Simulation summary

At the rVV10 level, C10H12N2O8Se2 in P-1 (on the lattice of C10H12N2O8S2) shows an electron effective mass of 4.31 electron masses. According to MS0, tetragonal CdAu2SiSe4 in I-42m, tetragonal has a formation energy of -0.18 eV per atom. According to r²SCAN, KAgCl3 in R-3c (started as R3c) has a refractive index at 589 nm of 0.740, an extinction coefficient at 589 nm of 0.911, a refractive index at 193 nm of 1.744 and an extinction coefficient at 193 nm of 0.474. According to r2SCAN+SOC, orthorhombic Pb3C in Cmme, orthorhombic has a density of states within about 0.2 eV of the Fermi level of 0.380 states/eV per atom. At the LDA level, trigonal Pt5SSe8Te in P3m1, trigonal shows a calculated band gap of 0.00 eV. At the HSE06 level, Co3NiAl2 in Cm shows a magnetic moment of 0.98 μB per atom. According to r²SCAN, cubic AlAgPtRh in F-43m, cubic has a volume of 15.1 Å³ per atom. At the r2SCAN+rVV10 level, orthorhombic RuF2Br2 in Cmmm, orthorhombic (remark: not the ground state) shows a shear modulus (Hill average) of 15.14 GPa, a Young's modulus (Hill average) of 37.62 GPa, a largest spin moment on one atom of 1.559 μB and a Poisson's ratio (Hill average) of 0.242. At the HSE06 level, cubic Ru3Ti5 in Im-3m, cubic shows a formation energy of -0.72 eV per atom. According to rev-vdW-DF2, orthorhombic ReVMo2S8 in Imm2, orthorhombic (+2.4% isotropic strain within the (010) plane) (remark: doubtful: the gap is so narrow that the bands may be inverted) has a hole mass (harmonic mean over directions) of 0.760 m_e. According to r2SCAN+rVV10, tetragonal Ni8MoV in P4/m, tetragonal has a volume of 11.0 Å³ per atom. In the lab, unstrained La2Sn2O7 (cubic, Fd-3m) shows an optical gap of 3.93 eV (hydrothermal powder, 13 nm crystallites, from absorption edge, UV-vis diffuse reflectance). At the evGW0@r2SCAN level, lanthanum stannate pyrochlore (ε_[110] = +3%, uniaxial) shows a calculated smallest direct gap of 4.652 eV. According to MACE-MPA-0 (machine-learned potential), rhombohedral TiScP2 in R-3m, rhombohedral has an elastic constant C44 of 123.5 GPa, a Poisson's ratio (Hill average) of 0.193, a longitudinal speed of sound in a polycrystal of 8.039 km/s, a transverse speed of sound in a polycrystal of 4.960 km/s and an elastic Debye temperature of 637.3 K. According to HSE06+BSE, RbLiGeF6 in P312 (+2% biaxial strain in the (11-20) plane) has a binding energy of the lowest direct exciton of 3.211 eV, an energy of the lowest bright exciton of 6.251 eV, an onset of strong absorption (10 per μm) of 6.079 eV, a reflectance at 589 nm of 3.204 % and a refractive index at 589 nm of 1.436. At the PBEsol level, tetragonal PdIr in I4_1/amd, tetragonal shows a bulk modulus of 298 GPa. According to PBEsol, monoclinic Mo2Ta5 in C2/m, monoclinic has a volume of 16.9 Å³ per atom.